Calculated properties

## Sr-doped m-HfO2 (P21/c), 3.12 cat% Sr, with 1.56% compensating O vacancies, epitaxially strained to the (001) plane of the polar phase at -3% biaxial strain, in its own lowest-energy orientation, single Hf31SrO63 SQS
r2SCAN+rVV10 results
remark: not checked against measurements
energy relative to the polar Pca21 film: -22.4 meV per formula unit

## antipolar orthorhombic (Pbca) HfO2 with Ca on 3.12% of the cation sites and compensating vacancies on 1.56% of the O sites, clamped to the polar phase's (111) plane at +1% biaxial strain, in its own lowest orientation, one quasi-random Hf31CaO63 cell
PBEsol results
remark: not checked against measurements
energy relative to the polar Pca21 film: -9.7 meV per formula unit